Calculated properties

K2Cd(CN)4 in Fd-3m was studied in DFT (r2SCAN), where its energy required to separate the solid into free neutral atoms equals 4.88 eV/atom.
aragonite-type lead carbonate was studied in r²SCAN+rVV10, where its energy required to separate the solid into free neutral atoms equals 5.40 eV/atom. In the lab, PbCO3 (Pnma) shows a cohesive energy of 2358.3 kJ/mol, or 4.8884 eV per atom (298 K).
orthorhombic strontium hydride (geometry optimized with r2SCAN) was studied in diffusion Monte Carlo, where its energy required to separate the solid into free neutral atoms equals 2.80 eV/atom. As measured, it has a cohesive energy of 2.69 eV per atom.
perovskite lanthanum scandate was studied in DFT (r2SCAN), where its energy required to separate the solid into free neutral atoms equals 7.13 eV/atom.
Within DFT (r2SCAN), monoclinic SnGeS3 in No. 14 is found to have an energy required to separate the solid into free neutral atoms of 3.65 eV/atom.
Fe2P-type Pt2Ge in P-62m was studied in DFT (r2SCAN), where its energy required to separate the solid into free neutral atoms equals 5.44 eV/atom.
fcc iridium was studied in DFT (r2SCAN), where its energy required to separate the solid into free neutral atoms equals 7.12 eV/atom. As measured, it has a cohesive energy of 665 kJ/mol, or 6.89 eV per atom (atomisation enthalpy).
Within DFT (r2SCAN), monoclinic V2NaO4 in No. 15 is found to have an energy required to separate the solid into free neutral atoms of 5.62 eV/atom.